Computed values

## bulk HfF4 (space group C2/c), etch reaction HfF4(s) + 2 Htfac(g) → HfF2(tfac)2(g) + 2 HF(g) (tfac = trifluoroacetylacetonate)
rev-vdW-DF2//r2SCAN+rVV10 results
remark: only r2SCAN+rVV10 has a lab check's verdict
overall reaction energy per atom removed: 1.67 eV